Calculated properties

We ran PBE on orthorhombic Ga1 In1 N8 Sc6 in Fmm2 and found that its mean nearest-neighbour (NN) distance of indium for a coordination number of 5 is 2.260 Å.